Calculated properties

Within PBEsol, ScGa2AlO6 (R3) is found to have an atomic volume of 9.9 Å3/atom.
Within PBEsol, the (101) facet of rutile GeO<sub>2</sub> (P4<sub>2</sub>/mnm, No. 136) (9.6 Å thick film) is found to have an electron affinity (EA) of 6.20 eV.
The (11-20) surface of AgInTe2 (R3m) (9.2 Å film) was studied in PET-OMAD-S (machine-learned potential), where its surface energy σ equals 0.20 J/m^2.
Within MACE-MPA-0+D3(BJ) (machine-learned potential), epsilon-InSe is found to have an enthalpy of formation of -0.50 eV/atom. When InSe (rhombohedral, R3m) is measured, the formation enthalpy is -118 kJ/mol (298 K).
Within PBEsol, the (001) surface of TiTa2N3 (I4/mmm) (19.5 Å film) is found to have a density of states N(E) averaged over approximately E<sub>F</sub> ± 0.2 eV of 0.430 states/eV per atom.
A two-dimensional (2D) nanosheet of ordered Ga<sub>0.5</sub>Al<sub>0.5</sub>Te (P3m1, No. 156) (2L) was studied in PBE+D3(BJ), where its cleavage energy equals 0.31 J/m^2.
YTaBr<sub>4</sub>Cl<sub>4</sub> (P2, No. 3) was studied in SevenNet-l3i5+D3(BJ) (machine-learned potential), where its Voigt–Reuss–Hill shear modulus equals 5.05 GPa, its Young's modulus E in the Hill approximation equals 13.34 GPa, its frequency of the highest optical mode at Γ in the computed cell equals 400.1 cm-1, its alloy formation enthalpy from the P2 parent compounds YTaCl<sub>8</sub> and YTaBr<sub>8</sub> equals -6.687 meV atom⁻¹ and its Voigt-Reuss-Hill Poisson ratio ν<sub>VRH</sub> equals 0.320.
Within PBEsol, NaC (Immm) is found to have a one-third of the trace of the high-frequency dielectric tensor of 2.670 and a direction-averaged n(0) of 1.634.
Within SevenNet-0 (machine-learned potential), a neutral missing S atom (v<sub>S</sub>) (site 3 of 5) in WMo<sub>3</sub>S<sub>5</sub>Se<sub>3</sub> (Pm, No. 6) (supercell size: 24 atoms, reference: pure elements) (remark: doubtful: it includes the strain energy of another functional's geometry) is found to have a formation energy of 2.59 eV.
Within SCAN, NiSb2 (Pnnm) is found to have a density of states N(E) averaged over approximately E<sub>F</sub> ± 0.4 eV of 0.418 states/eV per atom.
Within PBE, the (100) facet of ordered Mg<sub>0.5</sub>Zn<sub>0.5</sub>F<sub>2</sub> (Cmmm, No. 65) (13.4 Å thick film) is found to have a calculated direct gap E<sub>g</sub>,dir of 4.406 eV.
Within LDA, the (110) surface of BN (F-43m) (11.5 Å film) is found to have a valence band maximum below the vacuum level of 6.92 eV.
Mn<sub>6</sub>ZnGaN<sub>2</sub> (Fm-3m, No. 225) was studied in r²SCAN+rVV10, where its magnetic moment equals 1.67 Bohr magnetons per atom.
Within HSE03, Na<sub>2</sub>Mg<sub>2</sub>SbP (Cm, No. 8) is found to have a calculated band-gap energy of 0.85 eV.
The (100) facet of ordered Sn<sub>0.5</sub>Si<sub>0.5</sub> (Pmma, No. 51) (d<sub>slab</sub> = 10.5 Å, hydrogen termination) was studied in TPSS, where its electron affinity (EA) equals 3.62 eV.
Ni<sub>3</sub>Al<sub>4</sub> (C2/m, No. 12) was studied in PBE, where its density of states N(E) averaged over approximately E<sub>F</sub> ± 0.2 eV equals 0.498 states/eV per atom.
Within PBEsol, La<sub>2</sub>Zn<sub>6</sub>PbSi<sub>3</sub> (P-6m2, No. 187) is found to have an atomic volume of 19.0 Å3/atom.
Substitutional Zr on the Ta site (Zr<sub>Ta</sub>) in TaNbO<sub>5</sub> (Pm, No. 6) (on 1 of 4 sublattice sites) was studied in PBEsol, where its calculated largest energy gap near the Fermi level equals 1.812 eV and its calculated E<sub>LUMO</sub> − E<sub>HOMO</sub> equals 0.000 eV.
ordered In<sub>0.5</sub>Ga<sub>0.5</sub>N (Pmc2<sub>1</sub>, No. 26) was studied in MACE-MPA-0+D3(BJ) (machine-learned potential), where its atomic volume equals 13.4 Å3/atom.
Within PET-MAD-S 1.6 (machine-learned potential), the (11-20) facet of CdHgBe<sub>2</sub>S<sub>4</sub> (P3m1, No. 156) (7.5 Å thick film) is found to have a surface energy σ of 0.12 J/m^2.
Within r2SCAN, a neutral missing P atom (v<sub>P</sub>) in ZrCuSiP (P4/nmm, No. 129) (periodic cell with 32 atoms) is found to have a density of states N(E) averaged over approximately E<sub>F</sub> ± 0.4 eV of 0.198 states/eV per atom.
The (10-10) facet of ordered PbS<sub>0.5</sub>Se<sub>0.5</sub> (R-3m, No. 166) (6.1 Å thick film) was studied in PBEsol, where its surface energy σ equals 0.47 J/m^2.
Neutral Cu at an interstitial site (Cu<sub>i</sub>) in Ge<sub>3</sub>C (P6<sub>3</sub>mc, No. 186) (32-atom simulation cell, Ge-rich chemical potentials) was studied in PET-MAD-S 1.6 (machine-learned potential), where its formation energy equals 1.95 eV.
Within PET-OMat-S (machine-learned potential), the (010) facet of NbVAs<sub>4</sub> (Cm, No. 8) (5.0 Å thick film) is found to have a surface energy σ of 1.35 J/m^2.
Within PBE+D3, Mg<sub>3</sub>ZnSe<sub>2</sub>S<sub>2</sub> (P4/mmm, No. 123) is found to have an atomic volume of 19.0 Å3/atom.
Substitutional N on the S site (N<sub>S</sub>) (site 4 of 4) in TaW<sub>2</sub>MoS<sub>8</sub> (P-6m2, No. 187) (on 1 of 24 sublattice sites) was studied in GFN1-xTB (tight binding), where its density of states N(E) averaged over approximately E<sub>F</sub> ± 0.4 eV equals 0.230 states/eV per atom.
Within PBEsol, In<sub>2</sub>Ga<sub>3</sub>AlAs<sub>6</sub> (Cm, No. 8) is found to have an atomic volume of 24.5 Å3/atom.
Within RPBE, the (11-20) facet of NaFeO<sub>2</sub> (R-3m, No. 166) (7.1 Å thick film) (remark: doubtful: it includes the strain energy of another functional's geometry) is found to have a surface energy σ of 0.62 J/m^2.
Substitutional In on the Si site (In<sub>Si</sub>) (site 3 of 4) in ordered Ba<sub>0.75</sub>Sr<sub>0.25</sub>Si<sub>2</sub> (C2/m, No. 12) (on 1 of 24 sublattice sites) was studied in PBEsol, where its a-axis lattice constant equals 12.52 angstrom, its b-axis length equals 4.062 angstrom, its unit-cell edge length c equals 12.49 angstrom, its mean dopant-site bond length (CN = 3) equals 2.566 angstrom and its ΔV<sub>atom</sub>/V<sub>atom</sub> equals 1.631 %.
Pd<sub>3</sub>Pt<sub>2</sub>NiSi<sub>3</sub> (Pm, No. 6) was studied in r2SCAN, where its mass density equals 11.40 g/cm3, its ⟨d<sub>NN</sub>⟩ equals 2.390 angstrom, its a-axis lattice constant equals 6.300 angstrom, its b-axis length equals 3.562 angstrom, its unit-cell edge length c equals 6.343 angstrom and its angle between the a and c axes of the conventional cell equals 119.3 degrees.
Within r²SCAN+D3(BJ), a two-dimensional (2D) nanosheet of 1T-HfS<sub>2</sub> (4L) is found to have an electron effective mass of 0.47 m_0.
Neutral Al on the Sb site (Al<sub>Sb</sub>) in AlSb (F-43m, No. 216) (32-atom simulation cell, Al-rich chemical potentials) was studied in PBEsol (remark: doubtful: it includes the strain energy of another functional's geometry), where its formation energy equals 2.13 eV.